With PBEsol, we obtain for NbSiAs in P4/nmm, tetragonal (r2SCAN structure) a ρ₀λ product along a (constant mean free path approximation) of 44.1 ×10⁻¹⁶ Ω m², a ρλ along the c axis at constant λ of 57.7 ×10⁻¹⁶ Ω m² and a ρ×λ figure of merit (constant mean free path, from the isotropic average of the conductivity tensor) of 47.9 ×10⁻¹⁶ Ω m².
With r2SCAN-D4/SMD//B3LYP-D4 with 12 explicit outer waters, we obtain for H⁺ release from aqueous [Ni(C<sub>2</sub>H<sub>3</sub>O<sub>2</sub>)(H<sub>2</sub>O)<sub>5</sub>]⁺ to form dissolved [Ni(C<sub>2</sub>H<sub>3</sub>O<sub>2</sub>)(OH)(H<sub>2</sub>O)<sub>4</sub>] (ligand, in any protonation state: acetate) (remark: the same calculation in ωB97M-V/SMD missed its lab check; the method's mean absolute error on like measurements is 2.6 log units) an acid dissociation constant (pKa) at 25 °C of 5.6.
Calculations on the reaction AcOH → OAc* + H* (by O-H scission; AcOH = acetic acid) on clean Ru(0001) surface (1.01 nm² cell) with RPBE//r2SCAN+rVV10 (remark: r2SCAN+rVV10 missed its lab check on barriers) yield an activation barrier relative to the adsorbed state of 0.58 eV and a TS energy relative to separated reactants of 0.38 eV.
With PW6B95-D3(BJ)//ωB97X-D3(BJ), we obtain for the gas-phase ligand exchange CuCl + Zn(C2H5)2 → Cu(C2H5) + Zn(C2H5)Cl (remark: not checked against measurements) a Δ<sub>r</sub>H(298 K) of -24.8 kJ/mol.
Calculations on the (30-31) twin–matrix interface in TaN (structure type WC) with r2SCAN + Landauer transport (remark: this method missed its lab check on pure metals' clean boundaries; sensitive to the cell, as the crystal has few channels) yield an AR of 75.9 fΩ m², a 1 − T̄ (T̄ = mean electron transmission probability) of 72.1 % and a Landauer conductance per unit cross-sectional area of 0.009498 ×10¹⁵ S/m².
Calculations on the formation of the FeBr⁺/Br⁻ ion pair in electron collisions with free FeBr<sub>2</sub> molecules with CCSD(T)//ωB97X-D3(BJ) (remark: not checked against measurements) yield a thermodynamic threshold energy at 0 K of 8.70 eV.
With r2SCAN + T-matrix and Boltzmann transport, we obtain for aluminum-site cerium in α-Al<sub>2</sub>O<sub>3</sub> (charge +1, no free-carrier scattering, averaged over directions) (remark: this method missed its lab check on dopants that give free carriers; the defect's scattering is probably a little low; may not be converged in the phonon mesh) a n<sub>defect</sub> for a 10% reduction in κ<sub>L</sub> at 300 K of 1.3e+19 cm^-3 and a n<sub>defect</sub> for a 50% reduction in κ<sub>L</sub> at 300 K of 2.3e+20 cm^-3.
Calculations on gallium-site antimony in InGaZnO<sub>4</sub> in P2/m, monoclinic (Ga and Zn ordered in rows, charge +1, spin 1/2, about Cs symmetry, nucleus: Ga with 5 O at 1.85 to 2.24 Å, 3.43 Å from the atom with the most spin, mean of 2 alike) with HSE06 (remark: this charge is never the stable one; the isotropic part lacks core polarization) yield a Fermi contact term for ⁶⁹Ga of 137 MHz and a b(⁶⁹Ga) (axial hf term, A∥ = a + 2b) of 5.72 MHz.